Simulation summary

formula, case, functional, remark, "ΔEB(O 1s, initial state) with respect to the pristine-film O average [eV]", "initial-state contribution to the O 1s binding energy shift, referenced to the same atom with no defect present [eV]"
amorphous In-Ga oxide (In:Ga = 1:5), "O atom (bonded to 3 Ga; 2.68 Å from the defect) (the lower in shift of 2 such) at an O vacancy holding two H (charge 0; as two H on metals; the missing O was bonded to 3 Ga; nearest metals Ga at 1.9 Å, Ga at 2.0 Å, Ga at 2.1 Å, Ga at 3.7 Å and Ga at 3.9 Å)", DFT-r2SCAN, not checked against measurements; a learned potential made the glass; with the core hole its sign may differ, -0.04, 0.09
In-Ga-O in the amorphous phase (In:Ga at. ratio 1:2), "O atom (bonded to 1 In and 2 Ga; 3.62 Å from the defect) at an O vacancy holding two H (charge +2; as one H on metal and a hydroxyl; the missing O was bonded to 1 In and 2 Ga; nearest metals Ga at 1.9 Å, In at 2.2 Å, Ga at 2.5 Å, Ga at 2.8 Å and Ga at 3.6 Å)", DFT-r2SCAN, "not checked against measurements; a learned potential made the glass; without the cell's charged background, about 0.2 eV higher per unit of positive charge; with the core hole its sign may differ", 0.14, 0.16
Ga2O3 (amorphous), "O atom (bonded to 3 Ga; 2.64 Å from the defect) at an O vacancy (charge 0; the missing O was bonded to 3 Ga; nearest metals Ga at 1.5 Å, Ga at 1.6 Å, Ga at 2.1 Å, Ga at 3.2 Å and Ga at 3.4 Å)", DFT-r2SCAN, not checked against measurements; a learned potential made the glass; with the core hole its sign may differ, 0.62, 0.55
low-density amorphous structure of InGaZnO4 at 5.53 grams per cubic centimetre, "O atom (bonded to 1 In, 1 Ga and 2 Zn; 3.60 Å from the defect) at two interstitial H from a split H2 (charge 0; as one H on metal and a hydroxyl; the metals nearest to either H are Zn at 1.6 Å, Ga at 2.4 Å, Zn at 2.5 Å, Ga at 2.6 Å and Zn at 2.7 Å)", DFT-r2SCAN, not checked against measurements; a learned potential made the glass; with the core hole its sign may differ, -0.65, -0.07
In-Ga-O in the amorphous phase (In:Ga at. ratio 1:1), "O atom (neighbours Ga at 1.92 Å (which has 5 O), In at 2.11 Å (5 O), In at 2.23 Å (6 O), In at 2.40 Å (4 O); 2.73 Å from the defect) at an O vacancy (charge 0; the missing O was bonded to 2 In and 1 Ga; nearest metals Ga at 1.6 Å, In at 2.0 Å, In at 2.3 Å, In at 3.6 Å and In at 3.7 Å)", DFT-r2SCAN, not checked against measurements; a learned potential made the glass; with the core hole its sign may differ, 0.80, 0.23
amorphous oxide with a metal composition of In:Ga:Zn = 1:1:4, "O atom (bonded to 1 In and 3 Zn; 2.82 Å from the defect) at an O vacancy with one H 4.2 Å away (charge -1; as H on metal; the missing O was bonded to 1 In and 3 Zn; the metals nearest to the vacant site are Ga at 1.5 Å, In at 1.8 Å, Zn at 2.5 Å, Zn at 2.6 Å and Zn at 3.3 Å)", DFT-r2SCAN, "not checked against measurements; a learned potential made the glass; metals trap two of the electrons, and in HSE06 such forms are almost never as stable as charge +1; without the cell's charged background, about 0.2 eV higher per unit of positive charge; with the core hole its sign may differ", 0.18, -0.05
amorphous In-Ga-Zn oxide (In:Ga:Zn = 2:3:1), "O atom (bonded to 2 Ga and 1 Zn; 3.71 Å from the defect) at interstitial H (charge -1; as H on metal; nearest metals In at 1.7 Å, Zn at 2.7 Å, Zn at 2.9 Å, Ga at 3.3 Å and Ga at 3.8 Å)", DFT-r2SCAN, "not checked against measurements; a learned potential made the glass; usually not the lowest form at this charge; includes a lasting rearrangement of the glass; without the cell's charged background, about 0.2 eV higher per unit of positive charge; with the core hole its sign may differ", -0.14, -0.13
Ga-Zn-O in the amorphous phase (Ga:Zn at. ratio 1:2), "O atom (bonded to 2 Ga and 2 Zn; 2.85 Å from the defect) at an O vacancy holding two H (charge +2; as one H on metal and a hydroxyl; the missing O was bonded to 2 Ga and 1 Zn; nearest metals Ga at 1.9 Å, Ga at 1.9 Å, Ga at 2.9 Å, Zn at 3.0 Å and Zn at 3.3 Å)", DFT-r2SCAN, "not checked against measurements; a learned potential made the glass; without the cell's charged background, about 0.2 eV higher per unit of positive charge; with the core hole its sign may differ", 0.59, 0.52
amorphous oxide with a metal composition of In:Ga:Zn = 1:3:2, "O atom (bonded to 2 Ga and 2 Zn; 3.43 Å from the defect) at interstitial H (charge -1; as a hydroxyl; nearest metals Zn at 2.4 Å, Ga at 2.4 Å, In at 2.7 Å, Zn at 2.8 Å and Zn at 2.8 Å)", DFT-r2SCAN, "not checked against measurements; a learned potential made the glass; metals trap two of the electrons, and in HSE06 such forms are almost never as stable as charge +1; without the cell's charged background, about 0.2 eV higher per unit of positive charge; with the core hole its sign may differ", 0.27, -0.14
In-Zn-O in the amorphous phase (In:Zn at. ratio 1:1), "O atom (bonded to 4 In; 2.80 Å from the defect) at an O vacancy holding two H (charge +2; as one H on metal and a hydroxyl; the missing O was bonded to 2 In and 2 Zn; nearest metals Zn at 1.9 Å, In at 2.1 Å, Zn at 2.6 Å, In at 3.0 Å and In at 3.6 Å)", DFT-r2SCAN, "not checked against measurements; a learned potential made the glass; without the cell's charged background, about 0.2 eV higher per unit of positive charge; with the core hole its sign may differ", 0.47, 0.16
amorphous oxide with a metal composition of In:Ga:Zn = 3:1:1, "O atom (bonded to 3 In and 1 Zn; 3.27 Å from the defect) at interstitial H (charge -1; as a hydroxyl; nearest metals In at 2.6 Å, Zn at 2.8 Å, In at 2.8 Å, In at 2.9 Å and In at 3.0 Å)", DFT-r2SCAN, "not checked against measurements; a learned potential made the glass; it may ionize in a larger cell; metals trap two of the electrons, and in HSE06 such forms are almost never as stable as charge +1; includes a lasting rearrangement of the glass; without the cell's charged background, about 0.2 eV higher per unit of positive charge; with the core hole its sign may differ", 0.28, -0.13
In-Zn-O in the amorphous phase (In:Zn at. ratio 2:1), "O atom (bonded to 3 In; to 4 In without the defect; 2.69 Å from the defect) at an O vacancy holding one H (charge -1; as H on metal; the missing O was bonded to 3 In; nearest metals In at 1.8 Å, In at 2.0 Å, In at 3.0 Å, In at 3.5 Å and Zn at 3.5 Å)", DFT-r2SCAN, "not checked against measurements; a learned potential made the glass; it may ionize in a larger cell; metals trap two of the electrons, and in HSE06 such forms are almost never as stable as charge +1; includes a lasting rearrangement of the glass; without the cell's charged background, about 0.2 eV higher per unit of positive charge; with the core hole its sign may differ", -0.36, -0.31
Ga-Zn-O in the amorphous phase (Ga:Zn at. ratio 2:1), "O atom (neighbours Ga at 1.84 Å (which has 4 O), Ga at 1.88 Å (3 O), Zn at 1.94 Å (4 O); 2.94 Å from the defect) at an O vacancy (charge 0; the missing O was bonded to 3 Ga; nearest metals Ga at 1.4 Å, Ga at 1.9 Å, Ga at 2.7 Å, Zn at 3.2 Å and Ga at 3.5 Å)", DFT-r2SCAN, not checked against measurements; a learned potential made the glass; with the core hole its sign may differ, -0.70, -0.80
amorphous oxide with a metal composition of In:Ga:Zn = 3:2:1, "O atom (bonded to 2 In and 2 Ga; 2.94 Å from the defect) at an O vacancy (charge 0; the missing O was bonded to 1 In, 1 Ga and 1 Zn; nearest metals Zn at 2.1 Å, In at 2.3 Å, Ga at 2.5 Å, Ga at 2.6 Å and Zn at 3.2 Å)", DFT-r2SCAN, not checked against measurements; a learned potential made the glass; with the core hole its sign may differ, 0.31, -0.05
In-Zn-O in the amorphous phase (In:Zn at. ratio 5:1), "O atom (bonded to 2 In and 1 Zn; to 2 In and 2 Zn without the defect; 2.63 Å from the defect) at an O vacancy holding two H (charge +2; as one H on metal and a hydroxyl; the missing O was bonded to 3 In; nearest metals In at 2.0 Å, In at 2.3 Å, In at 2.7 Å, Zn at 2.8 Å and In at 3.5 Å)", DFT-r2SCAN, "not checked against measurements; a learned potential made the glass; without the cell's charged background, about 0.2 eV higher per unit of positive charge; with the core hole its sign may differ", -0.25, 0.08
amorphous oxide with a metal composition of In:Ga:Zn = 4:2:3, "O atom (bonded to 1 In and 2 Ga; 2.62 Å from the defect) at an O vacancy with one H 2.2 Å away (charge -1; as H on metal; the missing O was bonded to 2 In and 2 Ga; the metals nearest to the vacant site are In at 1.5 Å, Zn at 1.7 Å, In at 2.3 Å, Ga at 2.8 Å and Ga at 3.7 Å)", DFT-r2SCAN, "not checked against measurements; a learned potential made the glass; metals trap two of the electrons, and in HSE06 such forms are almost never as stable as charge +1; without the cell's charged background, about 0.2 eV higher per unit of positive charge; with the core hole its sign may differ", 0.16, 0.06